C6H2F4O2 in P21/c (+1% biaxial strain in the (010) plane) was studied in HSE06+D3(BJ), where its computed band gap equals 4.3 eV. Ti₄O₅ in I4/m (biaxially strained by +1% in the (100) plane) was studied in DFT-HSE06, where its computed band gap equals 0.0 eV.